We ran HSE06 on r2SCAN geometries on an O atom (bonded to 2 In, 1 Ga and 1 Zn; 3.91 Å from the defect) at an O vacancy holding one H (charge +1; as H on metal; the missing O was bonded to 1 In, 1 Ga and 1 Zn; nearest metals In at 1.9 Å, Ga at 2.3 Å, Zn at 2.4 Å, In at 2.8 Å and In at 3.4 Å) in InGaZnO4 with an amorphous structure (remark: such values missed their lab check; a learned potential made the glass) and found that its quadrupole coupling C_Q of ¹⁷O is 2.88 MHz.